Calculated properties

* MgIrCoAl (space group F-43m): HSE06 hybrid DFT (remark: doubtful: it includes the strain energy of another functional's geometry) E$_{form}$ -0.47 eV atom⁻¹
* trigonal lanthanum yttrium lutetium oxide La$_{3}$Y$_{2}$LuO$_{9}$ (space group No. 156): r2SCAN meta-GGA E$_{form}$ -3.49 eV atom⁻¹
* hexagonal titanium digermanide (space group No. 180): PET-MAD-S 1.6 (machine-learned potential) E$_{form}$ -0.38 eV atom⁻¹
* Ca2Nb4Ir3Pt (space group Amm2): BEEF-vdW E$_{form}$ -0.41 eV atom⁻¹
* tetragonal Zr$_{2}$SiGeO$_{8}$ (space group No. 119): SevenNet-0 (machine-learned potential) E$_{form}$ -2.81 eV atom⁻¹
* trigonal NbTi$_{2}$SiC$_{4}$ (space group No. 156): HSE06 hybrid DFT (remark: doubtful: it includes the strain energy of another functional's geometry) E$_{form}$ -0.15 eV atom⁻¹
* monoclinic zinc tungsten oxide (space group No. 14): DFT (PBEsol) E$_{form}$ -1.90 eV atom⁻¹; vs measured: ZnWO4 (P2/c): formation enthalpy -293 kcal/mol, or -2.12 eV/atom (298 K)
* monoclinic yttrium holmium cesium selenide YHo$_{2}$Cs$_{3}$Se$_{6}$ (space group No. 12): DFT (PBEsol) (remark: not the ground state) E$_{form}$ -1.71 eV atom⁻¹
* cubic potassium sodium copper fluoride K$_{2}$NaCuF$_{6}$ (space group No. 225): SevenNet-l3i5 (machine-learned potential) (remark: not the ground state) E$_{form}$ -2.36 eV atom⁻¹
* Pd2CuSn (space group Pmmm): MS1 (remark: doubtful: it includes the strain energy of another functional's geometry) E$_{form}$ -0.39 eV atom⁻¹
* trigonal RhPCl$_{2}$ (space group No. 156): vdW-DF2 E$_{form}$ -0.88 eV atom⁻¹
* monoclinic Ag$_{2}$ZnSiO$_{4}$ (space group No. 7): r2SCAN meta-GGA E$_{form}$ -1.63 eV atom⁻¹